Calculated properties

LAK gives GaAlAs2 (P3m1) (at 0.5 GPa) a computed band gap of 1.45 eV.
PBEsol predicts that HfNbTi2Si4 (Pmmm) (+0.75% biaxial strain in the (100) plane) has a density of states within about 0.2 eV of the Fermi level of 0.559 states/eV per atom, an energy relative to the unstrained cell of 0.913 meV/atom and a mean in-plane stress, positive in tension of 1.505 GPa.
r²SCAN+rVV10 predicts that Pb2SiC (P-6m2) has a formation energy of 1.69 eV per atom.
PBE gives Co3Cu3Al2 (R-3m, no. 166) a magnetic moment of 0.50 μB per atom.
PBE predicts that Hf3MoN2 (Imm2, no. 44) has a density of states within about 0.2 eV of the Fermi level of 0.513 states/eV per atom.
r2SCAN predicts that AlVAs2Br2 (I-4m2, no. 119) (+3% (001) biaxial strain, out-of-plane dimension fixed) (remark: doubtful) has a computed band gap of 0.00 eV.
GW (G0W0@PBE) predicts that Ga2AlPAs2 (I-4m2, no. 119) ((100) in-plane biaxial strain of -1.2%) has a computed band gap of 1.81 eV.
r2SCAN predicts that NaCoCrO4 (Pmmn, no. 59) has a largest spin moment on one atom of 2.310 μB.